yttrium aluminum selenide YAlSe3 (space group Pm) | r2SCAN+rVV10 | rate of change of the band gap with pressure -67.9 meV/GPa | calculated derivative of the band gap with respect to ln V 2.11 eV | calculated hydrostatic deformation potential of the lowest direct gap (dE/d ln V) 3.04 eV | incompressibility K 31.0 GPa
magnesium silicide Mg9Si5 (space group R32) | r2SCAN | rate of change of the band gap with pressure -11.4 meV/GPa | calculated derivative of the band gap with respect to ln V 0.70 eV | calculated hydrostatic deformation potential of the lowest direct gap (dE/d ln V) 0.37 eV | incompressibility K 61.2 GPa
calcium tin selenide CaSn2Se3 (space group Immm) | r2SCAN+rVV10 | rate of change of the band gap with pressure -52.8 meV/GPa | calculated derivative of the band gap with respect to ln V 2.90 eV | calculated hydrostatic deformation potential of the lowest direct gap (dE/d ln V) 2.59 eV | incompressibility K 55.0 GPa
Cd2SnSiAs4 (space group I-4) | r2SCAN+rVV10 | rate of change of the band gap with pressure 90.3 meV/GPa | calculated derivative of the band gap with respect to ln V -5.75 eV | calculated hydrostatic deformation potential of the lowest direct gap (dE/d ln V) -5.75 eV | incompressibility K 63.7 GPa
La2ZrO5 (space group Pnma) | r2SCAN | rate of change of the band gap with pressure -16.2 meV/GPa | calculated derivative of the band gap with respect to ln V 2.30 eV | calculated hydrostatic deformation potential of the lowest direct gap (dE/d ln V) 0.44 eV | incompressibility K 142 GPa
C12H24Br2CaN6O7 (space group C2) | r2SCAN+rVV10 | rate of change of the band gap with pressure 38.1 meV/GPa | calculated derivative of the band gap with respect to ln V -0.65 eV | calculated hydrostatic deformation potential of the lowest direct gap (dE/d ln V) 0.69 eV | incompressibility K 16.9 GPa
ZnNi4O5 (space group Immm) | r2SCAN+U | rate of change of the band gap with pressure 26.7 meV/GPa | calculated derivative of the band gap with respect to ln V -5.57 eV | calculated hydrostatic deformation potential of the lowest direct gap (dE/d ln V) -5.53 eV | slope of ln(magnetic moment) vs. ln(volume) 0.11 | incompressibility K 209 GPa
potassium titanium phosphide K2TiP2 (space group Ibam) | r2SCAN+rVV10 | rate of change of the band gap with pressure -0.4 meV/GPa | calculated derivative of the band gap with respect to ln V 0.01 eV | calculated hydrostatic deformation potential of the lowest direct gap (dE/d ln V) 0.06 eV | incompressibility K 28.3 GPa